According to r2SCAN, Zr4SbC2As in P-6m2 has an energy of formation of -1.06 eV/atom.